Simulation summary

HfSiO4 (I41/amd), Cd on Hf's site, in the growth that favours it most, with chemical potentials relative to the elements of -1.59 eV for Cd and -9.37 eV for Hf by r2SCAN with HSE06 band edges (remark: not checked against measurements) -> formation energy at the VBM for charge state 0 5.65 eV, formation energy at the VBM for charge state -2 7.33 eV, formation energy (EF = Eg/2) 0.09 eV
ZrN (Fm-3m), O at an interstitial site (O_i), under 1 bar each of H2O and H2, if no compound forms by RPBE on rescaled r2SCAN geometries (remark: not checked against measurements) -> log10 of the equilibrium concentration of dissolved O in atoms per host atom at 100 °C -30.4, log10 of the equilibrium concentration of dissolved O in atoms per host atom at 400 °C -18.0, log10 of the equilibrium concentration of dissolved O in atoms per host atom at 800 °C -12.1
bare TiN(100), F atom (bonded to Ta, and to Ti of the surface; one of 4 alike) of intact adsorbed TaF5, coverage 0.86 per nm² by r2SCAN ΔSCF on r2SCAN+rVV10 geometries (remark: its lab check passed, but had no case like this) -> F 1s BE (vs. EF, one-point calibration to experiment) 685.91 eV
the reactant complex of the gas-phase ligand exchange Ni(acac)2 + Al(CH3)3 → Ni(acac)(CH3) + Al(acac)(CH3)2, triplet; acac: acetylacetonate by ωB97X-D3(BJ) (remark: a ground state's spin is unsure) -> S − S(separated reactants) at 298 K and 1 bar -195.5 J/(mol K)
bare (0001) surface of α-Al2O3, F atom (bonded to C; one of 2 alike) of intact adsorbed CF2, coverage 0.73 per nm² by HSE06 ΔSCF on r2SCAN+rVV10 geometries (remark: its lab check passed, but had no case like this; at best metastable, as a reacted form is lower; less sure, as electrons probably drifted into a level that the hole pulls down) -> F 1s binding energy (referenced to the vacuum level of the adsorbate-free surface, calibrated to one measured line) 693.71 eV
Si-I, Sb-Si pair (Sb_Si–Si_i), net spin 1 μB at charge 0 and 0 μB at charge -1 by r²SCAN (remark: it has rearranged away from the named sites; this method missed its lab check) -> trap level Et − Ev (0/-) 0.57 eV, trap depth Ec − Et (0/-) 0.21 eV
bare cubic TaN(100), distorted, N atom (bonded to 2 C and Ta, and to Ta of the surface; N-C 1.47 Å, N-Ta 2.49 Å, N-surface Ta 2.23 Å) of intact adsorbed Ta(NMe2)5, coverage 0.65 per nm² by RPBE ΔSCF on r2SCAN+rVV10 geometries (remark: its lab check passed, but had no case like this; the thin slab distorts; the surface is metastable, as it has a lower form; partly dissociated, with a bond stretched by over 18%; the slab is probably too thin, so it may be 0.4 eV off) -> N 1s BE (vs. EF, one-point calibration to experiment) 398.83 eV, N 1s CLS relative to the substrate component 0.38 eV
amorphous indium gallium zinc oxide with an atomic ratio of In:Ga:Zn = 5:1:3, In atom (bonded to 5 O; 2.51 Å from the defect) at two interstitial H from a split H2 (charge 0; as one H on metal and a hydroxyl; the metals nearest to either H are Zn at 1.7 Å, Zn at 2.0 Å, In at 2.5 Å, In at 2.6 Å and In at 2.6 Å) by HSE06 on r2SCAN geometries (remark: such values missed their lab check, which had only other elements; a learned potential made the glass; the sign means little, as η is near 1) -> ¹¹⁵In C_Q 233 MHz
amorphous As2Se3 network, one CH4 molecule by r2SCAN+rVV10 (remark: not checked against measurements; a learned potential made the glass; in some cells one of the path's saddles is unconfirmed, so the barrier may be too low, or a lower path may be missing) -> gas permeation barrier, taken as the maximum insertion energy along the easiest path through the glass with respect to the free gas (median of 5 supercells) 1.08 eV, ZPE-corrected Ea for permeation (energy maximum on the lowest-barrier route through the amorphous solid, relative to the free gaseous permeant, median of 5 cells) 1.15 eV, median percolation barrier for diffusion through 5 glass cells, each measured from its deepest site 1.13 eV, zero-point-corrected migration barrier (maximum along the most favorable pathway through the glass, referenced to the deepest site, median of 5 simulation cells) 1.18 eV
monoclinic HfO2 (P21/c), La on Hf's site next to interstitial Li, charge +1, spin 1/2, about C1 symmetry, nucleus: O with 3 Hf at 2.03 to 2.13 Å, 2.74 Å from the atom with the most spin by DD-PBE0 on HSE06 geometries (remark: the sign means little, as η is near 1) -> ¹⁷O quadrupole coupling constant 0.69 MHz
a single Rh adatom at an A step (with a square microfacet) of Au(111) by transition-state theory on RPBE with r2SCAN+rVV10's prefactor (remark: the same calculation in r2SCAN+rVV10 missed its lab check on barriers; the adatom is metastable, as it's lower once it enters or rearranges the surface) -> terrace diffusion hop rate per path at 25 °C 2.2e+09 s⁻¹, terrace diffusion hop rate per path at 100 °C 8.5e+09 s⁻¹, terrace diffusion hop rate per path at 250 °C 4e+10 s⁻¹
zincblende GeSi, Co on the Si site (Co_Si), ordered model, neutral, 1 unpaired electron by PBEsol (remark: rough, as its electronic state depends on the k-points) -> shortest Co–Ge distance around Co (×3) 2.28 Å, spring constant along the Co–Ge axis for each of the 3 nearest Ge atoms 7.3 eV/Å², Co–Ge distance (4th nearest Ge atom) 2.29 Å, bond-stretching force constant k between Co and its 4th closest Ge atom 7.9 eV/Å²
C (Fd-3m), N on C's site next to a vacancy of C, charge 0, spin 1/2, about Cs symmetry, nucleus: C with 4 C at 1.54 to 1.57 Å, 4.4 Å from the atom with the most spin, mean of 2 alike by r2SCAN on HSE06 geometries (remark: may be spin-contaminated; in a test radical the isotropic part was over 25% off the all-electron value) -> ¹³C isotropic hyperfine parameter a_iso -28.6 MHz, anisotropic ¹³C HFC A_aniso (A∥ = A_iso + 2A_aniso) -4.09 MHz
amorphous ternary oxide containing indium and zinc in a mole ratio of 1 to 3, Zn atom (bonded to 4 O; 2.60 Å from the defect) at an O vacancy holding one H (charge -1; as H on metal; the missing O was bonded to 2 In and 2 Zn; nearest metals Zn at 1.9 Å, In at 1.9 Å, Zn at 2.1 Å, In at 2.4 Å and Zn at 2.7 Å) by r²SCAN (remark: not checked against measurements; a learned potential made the glass; it may ionize in a larger cell; metals trap two of the electrons, and in HSE06 such forms are almost never as stable as charge +1; without the cell's charged background, about 0.2 eV higher per unit of positive charge; with the core hole its sign may differ) -> initial-state zinc 1s core-electron binding energy minus its mean value in the film without defects -0.15 eV, initial-state Zn 1s core-level binding energy shift relative to the same atom in the defect-free structure 0.11 eV
amorphous ternary oxide containing indium and zinc in a mole ratio of 1 to 5, In atom (bonded to 5 O at 2.09 to 2.41 Å), defect-free, quenched sample 6 by LAK on r2SCAN geometries (remark: such values missed their lab check, which had only other elements; a learned potential made the glass) -> ¹¹⁵In C_Q 182 MHz
the reaction H2* + Br* → HBr* + H* on Si-terminated Mo5Si3(110) by harmonic transition-state theory on optB88-vdW//rev-vdW-DF2 (remark: the same calculation in rev-vdW-DF2 missed its lab check on barriers; DFT didn't follow the whole path) -> log10 of the forward rate coefficient in s⁻¹ per surface site at 200 °C, for unit coverages of the reactants -6.2, log10 of the forward rate coefficient in s⁻¹ per surface site at 300 °C, for unit coverages of the reactants -3.5, log10 of the forward rate coefficient in s⁻¹ per surface site at 400 °C, for unit coverages of the reactants -1.6, log10 of the backward rate constant in site⁻¹ s⁻¹ at 300 °C and unit coverages 7.8
Cl on O's site in amorphous InGaZnO4 (cooled at 270 K/ps), at an O site originally bonded to Ga at 1.87 Å, Zn at 2.03 Å, Zn at 2.05 Å, In at 2.26 Å by HSE06 (remark: a learned potential made the glass; not checked against measurements; one site in one model; includes a lasting rearrangement of the glass) -> Fermi level, counted upwards from the conduction band minimum, at which the ion takes two electrons and parts into a neutral O vacancy and a distant ion (charge +1) 0.80 eV
anatase TiO2:V,Li (3 V and 1 Li at Ti sites, 16-formula-unit cell), lowest arrangement found, stress-free, space group P1, the ideal anatase cell's axes a ≤ b, single domain at 0 K and fixed strain by r2SCAN+rVV10 with PBEsol's Born charges and ε∞ (remark: this method missed its lab check; the cell is polar, so this may be a frozen ferroelectric's response) -> smallest eigenvalue of the static dielectric tensor 24.3, intermediate principal static dielectric constant 64.6, largest principal static dielectric constant 73.9
amorphous ternary oxide containing indium and gallium in a mole ratio of 2 to 1, O atom (bonded to 4 In; to 3 In and 1 Ga without the defect; 3.23 Å from the defect) at interstitial H (charge -1; as a hydroxyl; nearest metals In at 2.4 Å, Ga at 2.4 Å, In at 2.6 Å, In at 2.6 Å and In at 3.1 Å) by HSE06 on r2SCAN geometries (remark: such values missed their lab check; a learned potential made the glass; metals trap two of the electrons, and in HSE06 such forms are almost never as stable as charge +1; includes a lasting rearrangement of the glass; the sign means little, as η is near 1) -> ¹⁷O C_Q -2.92 MHz
lone strontium adatom on suspended monolayer 1H-WS2 with one W vacancy and its entire first S coordination shell of six atoms also vacant by HSE06+rVV10 on r2SCAN+rVV10 geometries (remark: not checked against measurements; the empty opening is metastable; leaving the opening costs more) -> energy barrier for passing through the monolayer from the landing site 0.87 eV
bare Rh(111) surface, surface Rh atom (bonded to H and 9 Rh, and to Si of the adsorbate; 0.1 Å above the adsorbate-free surface's top heavy atom) beside the adsorbed product of the step SiH2Cl* → SiH2* + Cl* (earlier: SiH2Cl2 dissociates at its bond to Cl), coverage 1.01 per nm² by r2SCAN+rVV10 (remark: the product may have lower forms) -> Rh–H bond length 1.73 Å, shortest Rh–Rh bond length 2.66 Å, longest Rh–Rh bond length 2.74 Å, d(Rh–Si_ads) 2.28 Å
amorphous indium gallium zinc oxide with an atomic ratio of In:Ga:Zn = 4:1:1, O atom (bonded to 2 In and 1 Zn at 1.98 to 2.11 Å), defect-free, quenched sample 7 by r2SCAN with semicore states (remark: such values missed their lab check; a learned potential made the glass) -> ¹⁷O C_Q 5.37 MHz
4H-SiC, B-vacancy pair (B_C–V_Si), on the hexagonal site of Si and the quasi-cubic site of C, net spin 0 μB at charge +3 and 1 μB at charge +2 by HSE06 (remark: it has rearranged away from the named sites; the spin is unsure; may be a broken-symmetry spin state; one charge is never the lowest (negative U); such values missed their lab check) -> lattice relaxation energy in charge state +3, starting from the relaxed structure of charge state +2 0.37 eV, Huang–Rhys factor S for relaxation in charge state +3 from the geometry of charge state +2 5.9, ħΩ (charge +3, +3/+2 configuration coordinate) 54 meV, lattice relaxation energy in charge state +2, starting from the relaxed structure of charge state +3 0.32 eV, Huang–Rhys factor S for relaxation in charge state +2 from the geometry of charge state +3 5.3, ħΩ (charge +2, +3/+2 configuration coordinate) 51 meV
wurtzite AlN, Be on the Al site (Be_Al), charge -1, atom: N with 1 Be at 1.83 Å and 3 Al at 1.86 Å, 1.8 Å from the defect by HSE06 ΔSCF on r2SCAN geometries (remark: such values missed their lab check) -> N 1s core-level shift (CLS) referenced to the ideal bulk crystal -1.01 eV
the gas-phase dissociative ionization e⁻ + Ti(OMe)4(SMe2) → Ti(OMe)4 + Me2S⁺ + 2 e⁻ by ωB97M-V//ωB97X-D3(BJ) (remark: not checked against measurements) -> 0 K thermochemical threshold energy 8.88 eV
Ga3AlP4 (P-43m), As on Al's site, an ordered alloy by HSE06 (remark: a charge may not be stable) -> lower end of the stable charge-state range -1 e
α-SiO2 (cristobalite) (101) functionalized with 4.9 NH2 groups per nm², etch step (*O)SiF3 + HF(g) + H2O(g) → *OH + H2O(g) + SiF4(g) (HF breaking the last Si-O back bond, with H2O as the proton's relay; once the site has reacted with 2 HF), 1.63 nm² cell by HSE06-D3(BJ)//r2SCAN+rVV10 (remark: the saddle covers only a later part of the step; the surface is metastable, as it has a lower form) -> calculated electronic gap of the thin slab model at the TS geometry, counting surface states 6.06 eV
•N≡Ga3 dangling bond with an added F, near the interface of Al2SiO5 on GaN(0001), 1.2 Å into the GaN from interface 2, the N face, (000-1), of GaN against Al2SiO5 by HSE06 (remark: one site in one model; the site was built around H, so may be tight; a lower structure may be missing; the passivant doesn't stay bonded at the defect; the defect moves or rebonds away from this site; its depth differs with its charge; not checked against measurements) -> reaction energy ΔE of passivation by atom exchange with F2 molecules, for a Fermi level in the middle of the GaN band gap (ΔE < 0 if exothermic) -2.92 eV, passivation energy ΔE_pass with HF as precursor and 1/2 H2 as by-product (negative = exothermic), EF at midgap of GaN -0.01 eV
tetragonal TiBaO3, Ir on the Ba site (Ir_Ba) by r²SCAN (remark: the perfect host is probably unstable at 0 K) -> minimum Ir–O interatomic distance in charge state -1 2.06 Å, magnitude of the Ir displacement from its lattice site for defect charge -1 1.67 Å
amorphous ternary oxide containing gallium and zinc in a mole ratio of 5 to 1, Ga atom (bonded to 4 O at 1.82 to 1.90 Å), defect-free, quenched sample 6 by r2SCAN with semicore states (remark: such values missed their lab check; a learned potential made the glass) -> nuclear quadrupole coupling constant C_Q of ⁷¹Ga -15.1 MHz
As dangling bond on an As–As pair whose other back-bonds go to two Ga, near the Al2O3/As-terminated GaAs(001) interface, 1.2 Å into the GaAs from interface 1, the upper As-terminated (001) face of GaAs against Al2O3, total charge 0, reaction: As• + H2O → As-OH + H by r2SCAN+rVV10 + transition-state theory with a kT/h prefactor (remark: one path at one site in one model; the released atom ends up bonded, not free; not checked against measurements) -> log10 kf (kf in s⁻¹, ZPE-corrected) at 125 °C 4.4, log10 kf (kf in s⁻¹, ZPE-corrected) at 400 °C 8.1, log10 of the backward rate constant in s⁻¹, including ZPE correction, at 125 °C 1.8, log10 of the backward rate constant in s⁻¹, including ZPE correction, at 400 °C 6.6
wurtzite-type AlN with beryllium substituted on 16.7% and germanium on 16.7% of the cation sites, stress-free, one quasi-random Al32Be8Ge8N48 cell, lowest unconstrained path found for polarization reversal in 48 formula units by HSE06 on r2SCAN+rVV10 geometries -> calculated E_gap (at the transition state) 4.00 eV